First-principles data

formula & system & theory & remark & result \\
\hline
atomic Cl adsorbed on Si-terminated CoSi2(111) precovered with 2.7 Me-amd per nm² & 1.49 nm² cell, Me-amd: N,N'-dimethylacetamidinate & r2SCAN+rVV10//rev-vdW-DF2 & the same calculation in rev-vdW-DF2 missed its lab check on clean surfaces; the layer rearranges into a lower form than its reference; the layer has a lower arrangement that the search missed & ΔE_ads (negative for stable adsorption) -3.79 eV \\
Zr(NMe2)4 adsorbed on GaN(0001), with OH on three in four of the top Ga atoms and H2O on the rest & coverage 0.95 per nm², intact & rev-vdW-DF2//r2SCAN+rVV10 & not checked against measurements; the slab has an unscreened polarization field; the surface is metastable, as it has a lower form; at best metastable, as a reacted form is lower in r2SCAN+rVV10 & binding energy to the surface (negative if bound) -0.98 eV \\
RhCl(CO)2 adsorbed on Rh(211) precovered with 3.7 Si per nm² & 1.07 nm² cell & r2SCAN+rVV10//rev-vdW-DF2 & the same calculation in rev-vdW-DF2 missed its lab check on clean surfaces; a bond is so stretched that an adsorbate may be little more than its pieces; a ligand is bound by another atom than usual; an adsorbed state may be short-lived; it may split as it lands; the slab's lower magnetic state isn't used & ΔE_ads (negative for stable adsorption) -5.11 eV \\
Al(CH3)F2 adsorbed on Pt(111) & - & r2SCAN+rVV10//rev-vdW-DF2 & the same calculation in rev-vdW-DF2 missed its lab check; a bond is so stretched that an adsorbate may be little more than its pieces & ΔE_ads (negative for stable adsorption) -2.20 eV; formation energy w.r.t. Al(s) + CH4(g) + HF(g) + H2(g) -4.22 eV \\
CH3 adsorbed on Al-terminated RuAl(100) precovered with 2.5 acac per nm² & 1.61 nm² cell, acac: acetylacetonate & r2SCAN+rVV10//rev-vdW-DF2 & the same calculation in rev-vdW-DF2 missed its lab check on clean surfaces & ΔE_ads (negative for stable adsorption) -2.11 eV \\
Ru(EtCp)2 adsorbed on bare NiSi(010), in the setting Pnma, whose b is the shortest axis & coverage 0.44 per nm², intact & rev-vdW-DF2 & not checked against measurements; partly dissociated, with a bond stretched by over 18%; the thin slab distorts; the surface is metastable, as it has a lower form & binding energy to the surface (negative if bound) -2.33 eV \\
CoCp2 adsorbed on fluorinated bixbyite In2O3(111), with 3.4 bridging F per nm² & coverage 0.56 per nm², intact & rev-vdW-DF2//r2SCAN+rVV10 & not checked against measurements; a self-trapped state could be lower; the gap nearly closes, so it's sensitive to the cell and method; a bond of the surface opens & binding energy to the surface (negative if bound) -1.88 eV \\
SiH2Cl2 adsorbed on bare tetragonal SrTiO3(001), SrO-ended & coverage 0.83 per nm², intact & ωB97M-V//r2SCAN+rVV10 & not checked against measurements; the real surface's reconstruction is left out; a bond of the surface opens & binding energy to the surface (negative if bound) -3.16 eV \\
Sc(N(CH3)2)3 adsorbed on Al/Sc-terminated Al3Sc(111) precovered with 15.3 Al per nm² & 2.03 nm² cell & r2SCAN+rVV10//rev-vdW-DF2 & the same calculation in rev-vdW-DF2 missed its lab check on clean surfaces; the surface itself rearranges; an adsorbed state may be short-lived & ΔE_ads (negative for stable adsorption) -4.56 eV; ΔΔE_ads vs. clean surface (positive = weaker binding) -1.63 eV \\
HCOOH adsorbed at Ru(0001) with 1.9 nm⁻² of pre-adsorbed chd & 1.59 nm² cell, chd: 1,3-cyclohexadiene & optB88-vdW//rev-vdW-DF2 & the same calculation in rev-vdW-DF2 missed its lab check on clean surfaces & ΔE_ads (negative for stable adsorption) -0.90 eV \\
SiH(NMe2)3 adsorbed on bare In0.5Ga0.5As(110) & coverage 0.69 per nm², intact & ωB97M-V//r2SCAN+rVV10 & the same calculation in r2SCAN+rVV10 missed its lab check; the alloy is an ordered stand-in & binding energy to the surface (negative if bound) -1.24 eV \\
RuO4 precursor or reactant on an unpassivated monoclinic HfO2(001) surface & coverage 0.95 per nm², intact & RPA+rSE@PBEsol//r2SCAN+rVV10 & not checked against measurements; the surface is metastable, as it has a lower form; a bond of the surface opens & binding energy to the surface (negative if bound) -3.47 eV \\